{"compound": "NaSrPu2Te4", "space_group": "P2/m", "method": "r2SCAN+rVV10", "magnetization M [μB per atom]": 1.4}
{"compound": "LiGdRhSb", "space_group": "F-43m, No. 216", "method": "r²SCAN", "magnetization M [μB per atom]": 0.0}
{"compound": "U4Pd11Ga20", "space_group": "C2/m, No. 12", "method": "r²SCAN", "magnetization M [μB per atom]": 0.0}
{"compound": "Ti2Mn4Al3C3", "space_group": "C2/c, No. 15", "method": "r²SCAN", "magnetization M [μB per atom]": 0.0}